Calculations on TiPd$_{6}$Te (space group P4/mmm) with r²SCAN yield a plasma frequency of 3.56 eV, a rms Fermi velocity of 3.61 ×10⁵ m/s, a resistivity times mean free path of 15.7 ×10⁻¹⁶ Ω m², a lowest plasma frequency of 3.29 eV, a highest plasma frequency of 3.68 eV and a resistivity times mean free path along best axis of 14.6 ×10⁻¹⁶ Ω m². Calculations on Rb$_{5}$Te$_{2}$I$_{2}$ (space group Cmce) with r²SCAN+rVV10 yield a field gradient Vzz (Te) of 40.4 ×10²¹ V/m², a field gradient's asymmetry (Te) of 0.06, a field gradient Vzz (I) of -0.83 ×10²¹ V/m², a field gradient's asymmetry (I) of 0.78, a quadrupole coupling size (I) of 13.9 MHz and a highest NQR line (I) of 3.81 MHz. With r²SCAN, we obtain for Sc$_{2}$Ni$_{3}$Rh (space group R-3m) a quadrupole coupling size (Ni) of 13.3 MHz, a highest NQR line (Ni) of 6.72 MHz, a field gradient Vzz (Rh) of -9.71 ×10²¹ V/m² and a field gradient's asymmetry (Rh) of 0.00. Calculations on C6H18FeHgN4Sb2Se5 (space group P-1) with r²SCAN+rVV10 yield a field gradient Vzz (Fe) of 19.2 ×10²¹ V/m² and a field gradient's asymmetry (Fe) of 0.31.